Computed values

Cl-covered Si(001)-2×1 with rebonded SB steps, reaction GeH4(g) + Cl* → GeH3* + HCl(g) (exchange with a surface group; the two bonds swap partners) at a surface Si atom that is rebonded to a step, 4.73 nm² cell | transition-state theory on rev-vdW-DF2//r²SCAN+rVV10 (remark: not checked against measurements) | log10 of the rate of crossing the barrier in s⁻¹ (from the gas at 1 Torr, per free site, 400 °C) -7.5 | log10 of the rate of crossing the barrier in s⁻¹ (from the gas at 1 Torr, per free site, 600 °C) -4.9 | log10 of the rate of crossing the barrier in s⁻¹ (from the gas at 1 Torr, per free site, 800 °C) -3.3 | log10 of the rate of crossing the barrier in s⁻¹ (from the gas at 1 Torr, per free site, 1000 °C) -2.1 | log10 of the rate constant of crossing the barrier in s⁻¹ (from the adsorbed state, 400 °C) 0.6
formation of Si(CH₃)(OC(CH₃)(CHC(CH₃)(O)))* and CH₃* from Si(CH₃)₂(OC(CH₃)(CHC(CH₃)(O)))* on the Co(0001) slab | optB88-vdW//rev-vdW-DF2 (remark: not checked against measurements) | reaction energy (each species adsorbed separately) -0.06 eV
amorphous Si₃N₄ film surface with NH₂ and NH site densities of 4.3 and 4.3 nm⁻², respectively, HfCl4 adsorbed on a full inhibitor layer of HCOOH (bound by HCOOH + NH2* → CHO2* + NH3; 4.3 per nm²), 1.16 nm² cell | rev-vdW-DF2//r²SCAN+rVV10 (remark: not checked against measurements; one patch of a glass that a learned potential made; the slab has a lower form) | molecular adsorption energy (negative if bound) -1.37 eV
quartz (SiO₂) (P3₂21), complex formed by As substituting for Si and N substituting for O, charge -1, spin 1/2, about C1 symmetry, nucleus: N with 1 Si at 1.64 Å and 1 As at 1.70 Å, part of the defect, 1.7 Å from the atom with the most spin | HSE06 (remark: this charge is never the stable one) | net p spin on the atom (in its PAW sphere) 0.071 electrons
gas-phase oxidative addition Ir(EtCp) + HCl → IrH(EtCp)Cl | ωB97X-D3(BJ) | reaction entropy at 298 K and 1 bar -164.4 J/(mol K) | zero-point contribution to the reaction enthalpy 12.3 kJ/mol
amorphous InGaZnO4, In atom (with a share of the trapped electrons; neighbours O at 2.15, 2.17, 2.27 and 2.35 Å; nearest metal Zn at 2.69 Å; 3.96 Å from the defect) at interstitial H (charge -1; as a hydroxyl; nearest metals Ga at 2.3 Å, Ga at 2.4 Å, Ga at 2.7 Å, Zn at 2.7 Å and Zn at 2.7 Å) | HSE06 ΔSCF on r²SCAN geometries (remark: not checked against measurements; a learned potential made the glass; the structure isn't a minimum in HSE06; it may ionize in a larger cell; metals trap two of the electrons, and in HSE06 such forms are almost never as stable as charge +1; includes a lasting rearrangement of the glass; without the cell's charged background, about 0.2 eV higher per unit of positive charge) | core-level In 3d binding-energy shift (relative to its element's mean in the defect-free film) -0.44 eV
Mg-Zr co-doped wurtzite AlN with 4.17% Mg and 4.17% Zr on the cation sites, stress-free, one quasi-random Al44Mg2Zr2N48 cell | r²SCAN+rVV10 | static permittivity perpendicular to c (at fixed strain) 8.13 | static permittivity along c (at fixed strain) 9.97
hydroxylated monoclinic HfO2(-111), with 2.3 terminal OH and 2.3 bridging OH per nm², band of the O-H stretch of hydrogen-bonded OH bonded to two Hf (2 modes per cell) at the reacting site before the step O-H* + HfBr4 → O-HfBr3* + HBr, 1.3 nm² cell | rev-vdW-DF2 | mean length of the stretching bonds 1.012 Å